Q: What does DFT (PBEsol) give for a two-dimensional structure of HAlO2?
A: The unit cell dimension a is 2.890 Å, the lattice parameter b is 3.674 Å and the vertical distance between the top and bottom atoms is 5.276 Å.

Q: What does DFT (PBE) give for half-Heusler LiZnAs [F-43m, cubic]?
A: The unit cell dimension a is 5.966 Å, the mass per unit volume is 4.606 g/cc, the average nearest-neighbor distance ⟨dNN⟩ is 2.583 Å and the mean separation ⟨d⟩ between arsenic and its 8 closest neighbors is 2.583 Å.
In the lab, it shows a = 5.91 Å (C1) and a density of 4.58 g/cm³ (zincblende).

Q: What does DFT (PBE) give for ZrBrCl [P4/nmm, tetragonal]?
A: The unit cell dimension a is 4.643 Å, the length of lattice vector c is 6.445 Å, the mass per unit volume is 4.939 g/cc, the average nearest-neighbor distance ⟨dNN⟩ is 2.795 Å and the shortest interatomic distance is 2.727 Å.

Q: What does PBE+D3(BJ) give for Bi substituting for Se (site 3 of 3) in Nb2Se3Te [P3m1] (8.33% Bi)?
A: The unit cell dimension a is 3.468 Å, the length of lattice vector c is 12.64 Å, the mean dopant–neighbour distance over the 3 closest atoms is 2.963 Å and the atomic volume change ΔΩ/Ω0 is 1.131 %.

Q: What does rev-vdW-DF2 give for an indium substitutional on germanium (site 2 of 2) in Ge2SbAsTe5 [P3m1, trigonal] (sublattice concentration 1/8)?
A: The unit cell dimension a is 4.220 Å, the length of lattice vector c is 16.86 Å, the mean dopant–neighbour distance over the 6 closest atoms is 3.067 Å and the atomic volume change ΔΩ/Ω0 is 0.316 %.

Task: estimate the r2SCAN meta-GGA result for RbSrCl3 [P4/mbm, tetragonal].
Answer: unit cell dimension a 7.714 Å, length of lattice vector c 5.714 Å, mass per unit volume 2.730 g/cc, average nearest-neighbor distance ⟨dNN⟩ 2.969 Å and mean separation ⟨d⟩ between rubidium and its 8 closest neighbors 3.635 Å

Q: What does DFT (PBEsol) give for a two-dimensional structure of TaSn2S5Se?
A: The unit cell dimension a is 6.388 Å, the lattice parameter b is 11.00 Å and the vertical distance between the top and bottom atoms is 3.014 Å.

Task: estimate the DFT (PBE) result for an antimony substitutional on zinc in ZnGa2Se4 [I-4, tetragonal] ((001)-oriented, in-plane biaxial strain of +3%, 1 of 5 sites doped).
Answer: unit cell dimension a 5.799 Å, length of lattice vector c 10.92 Å, mean dopant–neighbour distance over the 4 closest atoms 2.821 Å and atomic volume change ΔΩ/Ω0 1.549 %

Q: What does DFT (PBEsol) give for MnSTe [Pca21, orthorhombic]?
A: The unit cell dimension a is 5.893 Å, the lattice parameter b is 5.872 Å, the length of lattice vector c is 5.899 Å, the mass per unit volume is 6.983 g/cc, the average nearest-neighbor distance ⟨dNN⟩ is 2.384 Å and the shortest interatomic distance is 2.293 Å.

Task: estimate the r2SCAN meta-GGA result for a potassium substitutional on rubidium in cubic RbCaF3 (sublattice concentration 1/7).
Answer: unit cell dimension a 4.454 Å, mean dopant–neighbour distance over the 12 closest atoms 3.132 Å and atomic volume change ΔΩ/Ω0 -0.322 %

Q: What does r2SCAN meta-GGA give for Si substituting for Bi in In3AlAs3Bi [Amm2] (1 in 4)?
A: The unit cell dimension a is 4.248 Å, the lattice parameter b is 8.694 Å, the length of lattice vector c is 12.37 Å, the mean dopant–neighbour distance over the 4 closest atoms is 2.533 Å and the atomic volume change ΔΩ/Ω0 is -2.442 %.

Task: estimate the DFT (PBEsol) result for Pb3Cd2S3Te2 [R3m, rhombohedral].
Answer: unit cell dimension a 4.203 Å, length of lattice vector c 51.09 Å, mass per unit volume 7.635 g/cc, average nearest-neighbor distance ⟨dNN⟩ 2.905 Å and shortest interatomic distance 2.786 Å

Task: estimate the r2SCAN+D3(BJ) result for α-SnO.
Answer: unit cell dimension a 3.795 Å and length of lattice vector c 4.782 Å
Measurements on SnO (P4/nmm) find a = 3.796 Å (litharge type (B10)).

Q: What does DFT (PBE) give for an aluminum substitutional on zinc in MgZn3O4 [P-43m, cubic] (sublattice concentration 1/12)?
A: The unit cell dimension a is 4.617 Å, the mean dopant–neighbour distance over the 4 closest atoms is 1.812 Å and the atomic volume change ΔΩ/Ω0 is -0.165 %.

Q: What does DFT (PBEsol) give for Ti2TaRu3 [Cmmm, orthorhombic]?
A: The unit cell dimension a is 6.153 Å, the lattice parameter b is 18.46 Å, the length of lattice vector c is 3.085 Å, the mass per unit volume is 10.99 g/cc, the average nearest-neighbor distance ⟨dNN⟩ is 2.659 Å and the mean separation ⟨d⟩ between tantalum and its 8 closest neighbors is 2.679 Å.

Task: estimate the DFT (PBEsol) result for Mg3AsSb [Pm].
Answer: unit cell dimension a 4.367 Å, lattice parameter b 4.610 Å and length of lattice vector c 6.514 Å

Q: What does DFT (PBEsol) give for a nitrogen substitutional on oxygen (site 2 of 3) in GeSi2O6 [C2, monoclinic] (N doping level: 4.17%)?
A: The unit cell dimension a is 8.700 Å, the lattice parameter b is 4.912 Å, the length of lattice vector c is 5.505 Å, the mean dopant–neighbour distance over the 2 closest atoms is 1.770 Å and the atomic volume change ΔΩ/Ω0 is 0.238 %.

Q: What does PBE+D3(BJ) give for 1T-TiTe2 [P-3m1]?
A: The unit cell dimension a is 3.690 Å, the length of lattice vector c is 6.349 Å, the mass per unit volume is 6.723 g/cc, the average nearest-neighbor distance ⟨dNN⟩ is 2.744 Å and the mean interlayer distance is 6.349 Å.
Experimentally, it has a = 3.764 Å (CdI2 type, X-ray diffraction) and a density of 6.34 g/cm³ (hexagonal).

Task: estimate the DFT (PBEsol) result for As substituting for S in PtS [P42/mmc] (under -0.75% of biaxial strain in the (001) plane, 2.78% As).
Answer: unit cell dimension a 3.449 Å, length of lattice vector c 6.131 Å, mean dopant–neighbour distance over the 4 closest atoms 2.365 Å and atomic volume change ΔΩ/Ω0 0.397 %

Task: estimate the PBE+D3(BJ) result for In4Te2SeS [P3m1, trigonal].
Answer: unit cell dimension a 4.149 Å and length of lattice vector c 16.95 Å

Q: What does PBE+D3(BJ) give for an antimony substitutional on selenium in beta-GaSe (sublattice concentration 1/16)?
A: The unit cell dimension a is 3.798 Å, the mean dopant–neighbour distance over the 3 closest atoms is 2.612 Å and the atomic volume change ΔΩ/Ω0 is 0.612 %.

Task: estimate the PBE+D3(BJ) result for Ga4TeSeS2 [P3m1].
Answer: unit cell dimension a 3.781 Å and length of lattice vector c 15.74 Å

Q: What does DFT (PBE) give for C substituting for N (site 4 of 6) in Ga2AlN3 [Cm] (16.7% C)?
A: The unit cell dimension a is 11.89 Å, the lattice parameter b is 3.154 Å, the length of lattice vector c is 7.713 Å, the mean dopant–neighbour distance over the 4 closest atoms is 2.011 Å and the atomic volume change ΔΩ/Ω0 is 2.084 %.

Task: estimate the rev-vdW-DF2 result for WMoSe2Te2 [P-6m2] (under -0.75% of biaxial strain in the (0001) plane (on the ordered crystal's own axes)).
Answer: unit cell dimension a 3.362 Å and length of lattice vector c 13.66 Å